rev-vdW-DF2 run on Ti(cyclo[CCHCHCHCH])Cp adsorbed on Si/Ti-terminated C54-TiSi2(131) (axes a < b < c) (remark: an adsorbate's ring lies on the surface, and has nearly left its metal) finished: shortest interfacial Ti–Si bond, adsorbate Ti to surface Si = 2.62 Å, shortest Ti(adsorbate)–Ti(surface) bond length = 2.99 Å, shortest interfacial C–Ti bond, adsorbate C to surface Ti = 2.26 Å, maximum Ti-C bond length within the adsorbate = 2.40 Å, largest C-C bond length inside the adsorbate = 1.44 Å